Formula  Space group  Theory  Result  experiment
MgRh2TiO6  R3  r2SCAN+U  density 5.95 g/cm³; energy above competing phases 59 meV/atom  -
LuGeAsTe4  Pnma  r2SCAN meta-GGA  density 6.20 g/cm³; energy above competing phases 68 meV/atom; cohesive energy 3.40 eV/atom  -
rhombohedral CaGeTe₂  R3̄m  r2SCAN+rVV10  density 5.19 g/cm³; energy above competing phases 101 meV/atom; cohesive energy 3.72 eV/atom  -
tetragonal Ga₄O₁₂Zr₃  P4/nbm  r2SCAN meta-GGA  density 5.29 g/cm³; energy above competing phases 85 meV/atom; cohesive energy 6.05 eV/atom  -
TaVCo2Si2  Pmn21  r2SCAN meta-GGA  density 9.04 g/cm³; energy above competing phases 13 meV/atom; cohesive energy 5.84 eV/atom; states at Fermi level 0.30 per eV per atom  -
hexagonal C₂TaW  P6₃/mmc  r2SCAN meta-GGA  density 14.69 g/cm³; cohesive energy 7.99 eV/atom; states at Fermi level 0.32 per eV per atom  -
ScSbTe3  Pnma  r2SCAN+rVV10  density 5.62 g/cm³; energy above competing phases 21 meV/atom; cohesive energy 3.67 eV/atom  -
tetragonal Nb₂SbTi  P4₂/mmc  r2SCAN+rVV10  density 8.19 g/cm³; energy above competing phases 27 meV/atom; cohesive energy 5.70 eV/atom; states at Fermi level 0.99 per eV per atom  -
tetragonal AlAs₄CuSi₂  I4̄  r2SCAN meta-GGA  density 4.40 g/cm³; energy above competing phases -7 meV/atom; cohesive energy 3.78 eV/atom  -
Rh2Zn3  I4/mmm  r2SCAN meta-GGA  density 9.98 g/cm³; energy above competing phases 38 meV/atom; cohesive energy 3.47 eV/atom; states at Fermi level 0.32 per eV per atom  -
trigonal Ge₂N₉Ti₆  P3̄m1  r2SCAN meta-GGA  density 5.23 g/cm³; energy above competing phases 45 meV/atom; cohesive energy 6.04 eV/atom; states at Fermi level 0.28 per eV per atom  -
monoclinic AsCa₂O₈Re  C2  r2SCAN meta-GGA  density 5.23 g/cm³; cohesive energy 5.47 eV/atom  -
tetragonal AsGaNi₁₄  P4/mmm  r2SCAN meta-GGA  density 9.25 g/cm³; energy above competing phases 45 meV/atom; cohesive energy 4.51 eV/atom; states at Fermi level 1.18 per eV per atom  -
rhombohedral NiPt₂Sn₄  R3̄m  r2SCAN meta-GGA  density 10.78 g/cm³; energy above competing phases 25 meV/atom; cohesive energy 4.56 eV/atom; states at Fermi level 0.32 per eV per atom  -
AlSb  P42/mnm  r2SCAN+rVV10  density 4.03 g/cm³; energy above competing phases 84 meV/atom; cohesive energy 3.42 eV/atom  AlSb (F-43m): density 4.26 g/cm³ (300 K), cohesive energy 3.6 eV per atom
cubic LiSb₄Sc₃  Pm3̄m  r2SCAN meta-GGA  density 5.17 g/cm³; energy above competing phases 129 meV/atom; cohesive energy 3.82 eV/atom; states at Fermi level 0.47 per eV per atom  -
orthorhombic Be₃GeS₅  C222₁  r2SCAN meta-GGA  density 2.86 g/cm³; energy above competing phases 35 meV/atom; cohesive energy 4.25 eV/atom  -
cubic BiIn₄Te₃  Pm3̄m  r2SCAN+rVV10  density 7.35 g/cm³; energy above competing phases 29 meV/atom; cohesive energy 2.89 eV/atom; states at Fermi level 0.36 per eV per atom  -
tetragonal scandium orthoniobate  I4₁md  r2SCAN meta-GGA  density 4.70 g/cm³; energy above competing phases 38 meV/atom; cohesive energy 6.96 eV/atom  -
monoclinic As₂S₂Se  C2/c  r2SCAN+rVV10  density 3.76 g/cm³; energy above competing phases 33 meV/atom; cohesive energy 3.13 eV/atom  -
ZrPdPt2  Cmcm  r2SCAN meta-GGA  density 15.03 g/cm³; energy above competing phases -20 meV/atom; states at Fermi level 0.14 per eV per atom  -
rhombohedral Ba₂Hf₇O₁₆  R3̄  r2SCAN meta-GGA  density 9.14 g/cm³; energy above competing phases 46 meV/atom; cohesive energy 7.46 eV/atom  -
perovskite manganese metatitanate  -  r2SCAN+U  density 4.84 g/cm³; energy above competing phases 51 meV/atom  MnTiO3 (R-3): density 4.54 g/cm³ (298 K)
LaIr3B2  P6/mmm  r2SCAN meta-GGA  density 14.70 g/cm³; energy above competing phases 41 meV/atom; cohesive energy 6.99 eV/atom; states at Fermi level 0.31 per eV per atom  -